Computed values

Compound; Space group; Method; Result
RbAlO2 (rubidium aluminate); Pna21, #33; PBE; static dielectric constant κ 9
MgNa4Te2BrCl; I4mm, #107; PBE; formation enthalpy -1.1 eV/atom